DFT results

SnTiMoS6 in P3m1, on the lattice of SnZrMoS6 by GGA-PBEsol -> near-Fermi-level density of states (DOS, window half-width ≈ 0.2 eV) 0.259 states/eV per atom
Au2Ga in Fm-3m by r²SCAN -> near-Fermi-level density of states (DOS, window half-width ≈ 0.2 eV) 0.337 states/eV per atom, average electron speed at the Fermi level 13.09 10⁵ m/s, Voigt–Reuss–Hill shear modulus 10.06 GPa, isotropic Young's modulus in the Voigt–Reuss–Hill (VRH) scheme 29.31 GPa, C11 119.1 GPa, C12 109.4 GPa
GeWF6 in R-3 by TM -> near-Fermi-level density of states (DOS, window half-width ≈ 0.2 eV) 1.748 states/eV per atom
In4NSb3 in R3m, at 3 GPa by r²SCAN -> near-Fermi-level density of states (DOS, window half-width ≈ 0.2 eV) 0.154 states/eV per atom
SrAuAs in P-6m2 by vdW-DF3-opt2 -> near-Fermi-level density of states (DOS, window half-width ≈ 0.2 eV) 0.146 states/eV per atom
Ce2FeGe4 in Amm2, +2% uniaxial strain along [100] by GAM -> near-Fermi-level density of states (DOS, window half-width ≈ 0.2 eV) 2.615 states/eV per atom, electron spin polarization in an energy window around E_F 58.51 %, largest atomic spin magnetic moment 1.695 Bohr magnetons
HfVNb2N2 in Amm2 by optB86b-vdW -> near-Fermi-level density of states (DOS, window half-width ≈ 0.2 eV) 0.738 states/eV per atom
W2TiTe6 in P-6m2 by LAK -> near-Fermi-level density of states (DOS, window half-width ≈ 0.2 eV) 0.169 states/eV per atom